Computed values

PBEsol gives GaAlP2 [P3m1] a ΔHf of -0.48 eV per atom.

PBEsol gives rhombohedral GeBiSbTe4 [R3m] ((0001)-plane biaxial strain: +2%, cell clamped out of plane) an average nearest-neighbor distance ⟨dNN⟩ of 3.021 Å, a minimum first-shell coordination distance d_min of Te of 2.905 Å and a distance from Te to its farthest first-shell neighbor of 3.457 Å.

PBEsol predicts that tetragonal NaYBi6 [P4/mmm] has a DOS within ~0.2 eV of EF of 0.480 states/eV per atom.

PBEsol gives monoclinic RuCo2Cu [C2/m] (ε_[010] = +1.2%, uniaxial) (remark: not the ground state) a DOS within ~0.2 eV of EF of 1.486 states/eV per atom, an average electron speed at the Fermi level of 2.109 10⁵ m/s, a spin polarization ratio near the Fermi energy of -10.10 %, a highest spin moment of any atom of 1.126 μ_B, an E_strained − E_unstrained of 1.132 meV atom⁻¹ and a uniaxial stress (tension positive) of 2.757 GPa.